{"compound": "aqueous germanium–germanium bond oxidation in the Ge(OH)₃–GeH₃ cluster model of Ge with peracetic acid as the oxidant", "system": "3 extra explicit H2O, [etchant] = 1 M, multistep oxidation pathway", "method": "LC-ωPBE-D3(BJ)/SMD//B3LYP-D4", "remark": "this method missed its lab check; ωB97M-V's barriers for Ge and SiGe are far above those from measured etch rates", "maximum Gibbs energy rise from the reactants or any minimum to a later transition state at 25 °C [kJ/mol]": 142.4, "decadic logarithm of the Eyring–Polanyi rate per bond in s⁻¹ at 25 °C with etchant at 1 mol dm⁻³": -12.2}
{"compound": "CH₂CH₂OH_ads on iridium (111)", "method": "rev-vdW-DF2", "net QTAIM charge on the adsorbate [e]": -0.06, "work function change upon adsorption at one adsorbate per 1.03 nm² [eV]": -0.88, "harmonic ν_max of the adsorbate [1/cm]": 3529}
{"compound": "Al adatom on freestanding h-BN (monolayer) with a four-atom pore, made by removing one N and its three neighbours, with each of the 6 rim atoms capped by a single H", "system": "at the saddle point for penetration through the sheet", "method": "r2SCAN+rVV10", "distance of the atom from the monolayer mid-plane [angstrom]": 0.00, "net Bader charge of Al [e]": 0.33, "Hirshfeld moment on Al [Bohr magnetons]": 0.61, "net spin magnetization [Bohr magnetons]": 1, "closest Al–N distance [angstrom]": 2.20, "energy penalty for distorting the sheet [eV]": 0.97}
{"compound": "a-InGaZnO₄ (low density, 5.53 g/cc)", "system": "Zn atom (bonded to 4 O at 1.94 to 2.09 Å), quenched structure 3, no defects", "method": "LAK on r2SCAN geometries", "remark": "such values missed their lab check; a learned potential made the glass", "nuclear quadrupole coupling constant C_Q of ⁶⁷Zn [MHz]": 21.0}
{"compound": "amorphous TiO₂ with 4.1 OH/nm²", "system": "reaction [C2H5O]* + HfCl4 → Cl* + [C2H5O]HfCl3 at a full inhibitor layer of ethanol (bound by EtOH + OH* → C2H5O* + H2O; 4.1 per nm²), simulation cell cross-section 1.46 nm²", "method": "HSE06-D3(BJ)//r2SCAN+rVV10", "remark": "not checked against measurements; one patch of a glass that a learned potential made", "ΔE, separated reactants → separated products [eV]": -0.08}
{"compound": "free-standing HfO₂ slab (parent phase: tetragonal P42/nmc, orientation: (100), cation layers: 4)", "system": "Miller indices referred to a 3.6 × 3.6 × 5.2 Å cell, clean surface", "method": "one-shot HSE06 on r2SCAN+rVV10 orbitals and geometries", "remark": "not checked against measurements; the film left that phase as it relaxed, and what it became depends on the search; the k-mesh can miss a band edge", "ionization energy averaged over both surfaces [eV]": 6.82, "electron affinity averaged over both surfaces [eV]": 1.42, "calculated band gap Eg (counting any surface states) [eV]": 5.40}
{"compound": "first intermediate in the aqueous cleavage of the Hf-O bond of HfF3-OSi(OH)3 (a cluster model of a silicate of Hf) by F⁻", "system": "3 further explicit waters, etchant at 1 mol/L, a path on which the metal first binds the new group; at this point: with the bond whole and a new group other than water on the metal", "method": "ωB97M-V/SMD//B3LYP-D4", "Wiberg bond order between the central Hf and the leaving O": 0.70, "IAO charge on the central Hf atom [e]": 1.84, "leaving O atom charge (IAO) [e]": -0.99}
{"compound": "3C-SiC", "system": "Y_{C}, 1E20 defects/cm3 of charge +3, Y relaxes away from the ideal site, phonon scattering by carriers not included", "method": "HSE06 (partly with r2SCAN force constants) + T-matrix and Boltzmann transport", "remark": "the same calculation in r2SCAN missed its lab check on dopants that give free carriers; from a small supercell, whose images affect the defect strongly", "average inverse relaxation time for phonon-defect scattering at 2 THz (mass term only) [ns⁻¹]": 0.59, "average inverse relaxation time for phonon-defect scattering at 3 THz (mass term only) [ns⁻¹]": 4.2, "average inverse relaxation time for phonon-defect scattering at 4 THz (mass term only) [ns⁻¹]": 23, "average inverse relaxation time for phonon-defect scattering at 6 THz (mass term only) [ns⁻¹]": 320, "average inverse relaxation time for phonon-defect scattering at 8 THz (mass term only) [ns⁻¹]": 100, "average inverse relaxation time for phonon-defect scattering at 12 THz (mass term only) [ns⁻¹]": 65}
{"compound": "isolated neutral Br–Br diatomic system", "system": "lowest-energy electronic solution found, vs. two non-interacting atoms", "method": "scalar-relativistic LDA", "remark": "not checked against measurements", "interaction energy at a separation of 0.3 Å [eV]": 7881.7, "interaction energy at a separation of 0.35 Å [eV]": 5305.6, "interaction energy at a separation of 0.4 Å [eV]": 3699.5, "interaction energy at a separation of 0.45 Å [eV]": 2634.1, "interaction energy at a separation of 0.5 Å [eV]": 1938.8, "interaction energy at a separation of 0.6 Å [eV]": 1090.7}
{"compound": "Cl_O in amorphous In-Ga-Zn-O (In:Ga:Zn = 2:1:2)", "system": "threefold O site in the pristine host with Zn at 1.98 Å and In at 2.08 and 2.09 Å, EF = EC, ½Cl₂ and ½O₂ as references", "method": "r2SCAN meta-GGA", "remark": "a learned potential made the glass; not checked against measurements; one site in one model; in a larger cell the conduction band may take its electrons; the ion has left its site, so it's more like an interstitial near a neutral vacancy", "E_f (q = -1) [eV]": 2.20}
{"compound": "reaction CH₃CHCH₂(a) → CH₂CHCH₂(a) + H(a) on RhSi(011) in the MnP structure with Si termination (axes b < a < c)", "method": "optB88-vdW//rev-vdW-DF2", "remark": "not checked against measurements", "reaction energy relative to isolated adsorbed species, without coadsorbate interactions [eV]": 0.02}
{"compound": "amorphous gallium-zinc oxide (5:1 Ga:Zn)", "system": "O atom (bonded to 3 Ga; 3.01 Å from the defect) at interstitial H (charge -1; as a hydroxyl; nearest metals Ga at 2.4 Å, Ga at 2.4 Å, Zn at 2.9 Å, Ga at 2.9 Å and Ga at 3.3 Å)", "method": "LAK on r2SCAN geometries", "remark": "such values missed their lab check; a learned potential made the glass; metals trap two of the electrons, and in HSE06 such forms are almost never as stable as charge +1", "¹⁷O quadrupole coupling constant (C_Q) [MHz]": -5.28}